{"compound": "Ag(111), 300 °C, 100 Pa", "method": "VASP (RPBE)", "remark": "counted from water less hydrogen", "energy of O(ads) [eV]": 2.21}